Computed values

- (101) surface of α-cristobalite SiO₂ with a single-silanol density of 4.9 nm⁻², C atom (in C10H26HfN3; bonded to 2 H, N and C; one of 5 alike) of the adsorbed product of the step O-Hf(NEt2)3* → O-Hf(NHEt)(NEt2)2* + CH2=CH2 (earlier: Hf(NEt2)4 binds at O-H and loses NEt2 as HNEt2), adsorbed at an areal density of 0.61/nm²: r²SCAN ΔSCF on r²SCAN+rVV10 geometries (remark: not checked against measurements; the product may have lower forms) core-level C 1s binding-energy shift (relative to C bonded to 2 H, N and C in gaseous Hf(NEt2)4, a mean over 8 such atoms) 0.07 eV, initial-state part of the C 1s shift (relative to C bonded to 2 H, N and C in gaseous Hf(NEt2)4, a mean over 8 such atoms) 0.45 eV, final-state (screening) part of the C 1s shift (relative to C bonded to 2 H, N and C in gaseous Hf(NEt2)4, a mean over 8 such atoms) -0.38 eV
- hydroxylated monoclinic ZrO₂(1̄11) surface (4.5 bridging OH/nm²), C atom (in C3H9NOZr; bonded to 2 H, N and C) of the adsorbed product of the step (O)2Zr(NEtMe)2* + H2O → (O)2Zr(NEtMe)(OH)* + HNEtMe (earlier: Zr(NEtMe)4 binds at O-H and loses NEtMe as HNEtMe, then the grafted group loses NEtMe as HNEtMe to another O-H), adsorbed at an areal density of 0.75/nm²: PBEsol ΔSCF on r²SCAN+rVV10 geometries (remark: not checked against measurements; the product may have lower forms) C 1s core-electron binding-energy shift referenced to the C with 2 H, N and C neighbours in gas-phase TEMAZr -0.47 eV
- clean amorphous HfO₂, C atom (in C3H9Si; bonded to 3 H and Si; C-Si 1.85 Å; one of 2 alike) of reacted SiMe3Cl (split into C3H9Si (on O) and Cl (on Hf)), adsorbed at an areal density of 0.84/nm²: HSE06 ΔSCF on r²SCAN+rVV10 geometries (remark: not checked against measurements; one small patch, and a learned potential made the glass; other products may be lower) C 1s binding energy shift relative to C bonded to 3 H and one Si in gas-phase SiMe3Cl -1.14 eV
- hydroxylated (0001) surface of α-Al₂O₃ with OH coverages of 5.1 nm⁻² (terminal) and 5.1 nm⁻² (bridging), C atom (in C6H8N, which has no bond to the surface; bonded to H and 2 C; one of 5 alike) of reacted aniline (turned into C6H8N (with H from the slab, with no bond to the surface)), adsorbed at an areal density of 0.73/nm²: PBEsol ΔSCF on r²SCAN+rVV10 geometries (remark: not checked against measurements; other products may be lower) C 1s BE shift vs. C bound to H and 2 C in aniline vapor, averaged over 5 such atoms 1.23 eV